Computed values

compound, space group, case, method, remark, substitution energy E_sub [eV]
V2IrCoGe2, Pm, "Ru_{Ir} (site 3 of 4), 1 in 8", HSE06, doubtful: it includes the strain energy of another functional's geometry, 1.46
LN-type ZnTiO3, -, "Pb_{Ti}, 1 in 8", r2SCAN+rVV10, -, 7.49
Sn2GeSi, P-6m2, "In_{Si}, 1 in 8", BEEF-vdW, doubtful: it includes the strain energy of another functional's geometry, 0.39
BaAl2O4, P6_322, "H_{O} (5-fold site), 1 in 24", r2SCAN+D3(BJ)-ATM, -, 6.72
B20 PtAl, -, "Pt-site vanadium, 1 in 16", PBEsol, -, 2.44
Bi10Se3, R-3m, "Te_{Se} (3-fold site), 1 in 12", r2SCAN+D3(BJ), -, 0.25
NiAs-type AlAs, P6_3/mmc, "Sn_{Al}, 1 in 18", BEEF-vdW, doubtful: it includes the strain energy of another functional's geometry, 1.07
MgTi3N, R-3m, "Zr_{Ti}, 1 in 21", PET-OMAD-S (machine-learned potential), -, 0.13
Fe4Pt, I4/m, "Ga_{Pt}, 1 in 5", PBEsol, -, -0.20
BeCdGe2As4, I-4, "In substituting for Cd, 1 in 5", PBEsol+D3(BJ), doubtful: it includes the strain energy of another functional's geometry, 0.22
Pb2SeTe, Pm, "As_{Te} (site 3 of 3), 1 in 6", optB88-vdW, doubtful: it includes the strain energy of another functional's geometry, 1.08
Rh3CuAl2, P4/mmm, "Si substituting for Al, 1 in 8", PBEsol, -, -0.06
ScIn2GaN4, Cm, "Cd_{Sc}, 1 in 4", PBEsol, -, 5.83
ScTi5N6, C2/m, "S_{N} (site 2 of 2), 1 in 24", PET-OMat-S (machine-learned potential), -, 2.49
α-Sb2Te3, -, "Pd_{Sb}, 1 in 14", PET-OMAD-S+D3(BJ) (machine-learned potential), -, -0.12
Ba2LaRuO6, P-1, "Rb_{Ba}, 1 in 6", r2SCAN, not the ground state, 3.80